Computed values

MoCo5 [Cmmm], constrained to the FeCo5 lattice
functional: LDA
magnetization M: 0.54 μB per atom

MoFe3B4 [Pm]
functional: PBEsol
magnetization M: 0.56 μB per atom

Rb2CuVCl6 [P-3m1]
functional: r2SCAN
remark: doubtful
magnetization M: 0.20 μB per atom

TaCo [R-3m]
functional: PBEsol
magnetization M: 0.39 μB per atom

Zr2FeIr2CoGa2 [P-4m2]
functional: PBEsol
magnetization M: 0.10 μB per atom

Mn2Cl2BrI [Cm], magnetic configuration: parallel
functional: r²SCAN+rVV10
magnetization M: 1.67 μB per atom

Mn6SiC2F6 [P-31m]
functional: rev-vdW-DF2
magnetization M: 1.20 μB per atom

Mn3N [P6322], (10-10) biaxial strain, ε = -0.8%
functional: HSE06
magnetization M: 2.50 μB per atom